Calculated properties

hybrid DFT (HSE06) predicts that GePb2Se4 in P21/m has an average of the 11 shortest interatomic distances from the Pb site of 3.469 angstrom.